First-principles data

Within r²SCAN, the (411) tetragonal Fe8Si surface (I4/mmm, #139) is found to have a surface energy per unit area of 2.39 J m⁻².
Within GGA-PBEsol, the (11-22) hexagonal Y10In3Bi3 surface (P-62m, #189) is found to have a surface energy per unit area of 1.10 J m⁻².
Within r²SCAN, the (01-12) rhombohedral Sr3CaGe8 surface (R32, #155) (remark: perhaps lowered by a distortion) is found to have a surface energy per unit area of 0.64 J m⁻².
the (001) monoclinic Mg2Te3O8 surface (C2/c, #15) was studied in r²SCAN, where its surface energy per unit area equals 0.49 J m⁻².